Calculated properties

Formula; Symmetry; Method; Remark; Energy of formation [eV per atom]
W4S5Te3; Pm; LDA; doubtful: it includes the strain energy of another functional's geometry; -0.63
κ-Fe₃AlC; -; PBE+D2; doubtful: it includes the strain energy of another functional's geometry; -0.20
trigonal WReS₃Te; P3m1; LDA; doubtful: it includes the strain energy of another functional's geometry; -0.45
tetragonal Sr₂HfSnO₆; P4/mmm; PBE; -; -2.75